When a Cl atom (bonded to Hf, and to Ga of the surface; one of 4 alike) of intact adsorbed HfCl4 on GaN(10-10) (clean surface) (adsorbed at an areal density of 1.01/nm²) is calculated with PBEsol ΔSCF on r²SCAN+rVV10 geometries (remark: not checked against measurements), the EB(Cl 2p3/2) − EB(Cl 2p3/2, Cl bonded to Hf in HfCl4 gas) is -1.95 eV.
We ran r²SCAN ΔSCF on r²SCAN+rVV10 geometries on a Si atom (bonded to 4 O, and to O of the surface) of intact adsorbed Si(OEt)4 on bare monoclinic ZrO2(-111) (coverage 0.75 per nm²) (remark: not checked against measurements) and found that its core-level Si 2p3/2 binding-energy shift (relative to Si bonded to 4 O in gaseous Si(OEt)4) is 0.53 eV, its initial-state part of the Si 2p3/2 shift (relative to Si bonded to 4 O in gaseous Si(OEt)4) is 1.94 eV and its final-state (screening) part of the Si 2p3/2 shift (relative to Si bonded to 4 O in gaseous Si(OEt)4) is -1.41 eV.
When the reaction O-H* + Mg(EtCp)2 → O-Mg(EtCp)* + EtCpH (first ligand exchange) on α-cristobalite SiO2(101) with a single-silanol surface concentration of 4.9 × 10¹⁴ cm⁻² (lateral cell size 1.63 nm²) is calculated with r²SCAN+rVV10 (remark: not checked against measurements), the reaction energy after byproduct desorption, relative to the separated reactants is -0.24 eV, the reaction energy from separated reactants to separated products at the most favorable site found is -1.02 eV, the relative energy of the adsorbed product state before desorption (separated reactants = 0) is -1.43 eV and the energy change on desorption of the product molecule (adsorbed → gas) is 1.19 eV.
When an unsupported orthorhombic GeO2(001) film (α-PbO2 type, Pbcn, 6 cation layers) (indices based on a 4.3 × 5.3 × 4.8 Å unit cell, 2×1 supercell, coverage of 2 HF per 46 Å² on each side) is calculated with r²SCAN+rVV10 (remark: not checked against measurements), the mean F–cation distance for F atoms bonded to 1 cation at the surface is 1.76 Å, the Bader charge averaged over surface F atoms with 1 cation–F bond is -0.72 e, the average bond length d_avg of surface O coordinated to 2 metal atoms is 1.80 Å, the average Bader charge on surface O atoms bonded to 2 cations is -1.22 e, the average bond length d_avg of surface O coordinated to 3 metal atoms is 1.93 Å and the average Bader charge on surface O atoms bonded to 3 cations is -1.27 e.
When the aqueous cleavage of the Ge-Si bond of Ge(SiH3)2(OH)-SiH3 (a cluster model of SiGe) by F⁻ with NH4⁺ (3 further explicit waters, etchant at 1 mol/L, its parts already together, direct path with no adduct) is calculated with ωB97M-V/SMD//B3LYP-D4 (remark: this method missed its lab check), the relative Gibbs energy of the pre-reactive complex (25 °C, separated reactants as zero) is 25.5 kJ mol⁻¹, the Gibbs free energy of the intermediate (bond cleaved, new group on the central atom) relative to the separated reactants at 25 °C is 132.0 kJ mol⁻¹, the ΔG of TS2 vs. separated reactants (H transfer, 25 °C) is 136.2 kJ mol⁻¹ and the product-complex free energy at 25 °C, referenced to the free reactants is 21.6 kJ mol⁻¹.
When Li on Ga's site next to interstitial H in beta-Ga2O3 [C2/m] (on the Ga site with 4 O neighbours at a mean 1.84 Å, net spin 2 μB at charge +1 and 1 μB at charge 0) is calculated with HISS (remark: the host also self-traps holes; from an extrapolated curve; such barriers missed their lab check, and real ones can be far lower), the hole capture barrier Eb (classical, CCD, initial charge state q = 0) is 0.02 eV.
We ran r²SCAN + T-matrix and Boltzmann transport on a substitutional iridium impurity in cubic diamond (C) (defect charge -1, carrier-phonon scattering not included) (remark: this method missed its lab check on dopants that give free carriers) and found that its defect concentration giving ΔκL/κL,0 = −10% at 300 K is 8.6e+17 cm⁻³ and its defect concentration giving ΔκL/κL,0 = −50% at 300 K is 1.2e+19 cm⁻³.
When an O atom (bonded to 1 In and 3 Zn at 1.99 to 2.30 Å) in amorphous In-Zn oxide (In:Zn = 1:2) (defect-free, quenched sample 6) is calculated with r2SCAN (remark: such values missed their lab check; a learned potential made the glass), the C_Q (e²qQ/h) of ¹⁷O is -2.15 MHz and the EFG asymmetry parameter η is 0.18.
We ran HSE06 on r²SCAN geometries on an O atom (bonded to 3 In and 1 Ga; to 3 In without the defect; 2.85 Å from the defect) at interstitial H (charge +1; as a hydroxyl; nearest metals Ga at 2.5 Å, In at 2.6 Å, Ga at 2.6 Å, Ga at 2.7 Å and In at 2.8 Å) in amorphous In-Ga mixed oxide with a molar In-to-Ga ratio of 1:1 (remark: such values missed their lab check; a learned potential made the glass; includes a lasting rearrangement of the glass) and found that its C_Q (e²qQ/h) of ¹⁷O is 2.11 MHz.
When Si–Si bond breaking by F⁻ attack on Si(SiH3)F2-SiH3 in water (cluster model for Si) (6 extra explicit H2O, [etchant] = 1 M, associative pathway) is calculated with ωB97M-V/SMD//B3LYP-D4 (remark: this method missed its lab check), the electronic reaction energy from the separated reactants to the third intermediate, bond broken, new group on the center is -38.1 kJ mol⁻¹, the electronic energy of TS4 relative to separated reactants, 2 H transfers is -22.3 kJ mol⁻¹ and the electronic energy of the post-reaction complex with respect to the separated reactants is -188.9 kJ mol⁻¹.
We ran r²SCAN+rVV10 on polar orthorhombic (Pca21) Hf0.5Zr0.5O2 with Sr on 6.25% of the cation sites and compensating vacancies on 3.12% of the O sites ((001) film, equibiaxial strain +2%, one SQS realization, cell contents Hf15Zr15Sr2O62) and found that its effective coordination number (ECN) of Sr is 6.3, its average bond length lav of Sr is 2.472 Å, its effective coordination number (ECN) of Hf is 6.5, its average bond length lav of Hf is 2.136 Å, its effective coordination number (ECN) of Zr is 6.3 and its average bond length lav of Zr is 2.146 Å.
When a barium-for-hafnium substitution adjacent to a vacancy on the oxygen sublattice in monoclinic HfO2 (charge -1, spin 1/2, on the O site with 3 Hf at a mean 2.08 Å, about C1 symmetry, nucleus: O with 4 Hf at 2.07 to 2.25 Å, 5.52 Å from the atom with the most spin) is calculated with r²SCAN on HSE06 geometries (remark: the sign means little, as η is near 1), the oxygen-17 quadrupole coupling constant (QCC) is 0.86 MHz.